Computed values

Compound	Case	Method	Remark	Result
cubic diamond (carbon)	complex of a substitutional As dopant and a substitutional B dopant (As(C)–B(C)), most stable configuration of each charge state	HSE06	-	change in defect formation energy at -1.5% volumetric strain under hydrostatic deformation, charge state 0 546 meV; change in defect formation energy at +1.5% volumetric strain under hydrostatic deformation, charge state 0 -534 meV; strain-induced change in formation energy of the defect in charge state 0, most favourable orientation, (001) biaxial strain of -2% 1294 meV; strain-induced change in formation energy of the defect in charge state 0, most favourable orientation, (001) biaxial strain of +2% -1239 meV; strain-induced shift in formation energy for the lowest-energy defect orientation, uniaxial stress along [110], -1% strain, q = 0 315 meV; strain-induced shift in formation energy for the lowest-energy defect orientation, uniaxial stress along [110], +1% strain, q = 0 -312 meV
m-hafnium oxide	complex of substitutional F on the O site and the H interstitial (F(O)–H(i)), most stable configuration of each charge state	HSE06	the pair may not be bound; not checked against measurements	E_f(strained) − E_f(unstrained) for q = +2 at EF = E_VBM, hydrostatic ΔV/V0 = -1.5% 5 meV; E_f(strained) − E_f(unstrained) for q = +2 at EF = E_VBM, hydrostatic ΔV/V0 = +1.5% -46 meV; change in defect formation energy at -2% biaxial strain in the (001) plane for charge state +2, with the Fermi level at the VBM -10 meV; change in defect formation energy at +2% biaxial strain in the (001) plane for charge state +2, with the Fermi level at the VBM -93 meV; change in defect formation energy at -1% strain under uniaxial stress along [100], charge state +2, Fermi level at the VBM -49 meV; change in defect formation energy at +1% strain under uniaxial stress along [100], charge state +2, Fermi level at the VBM 38 meV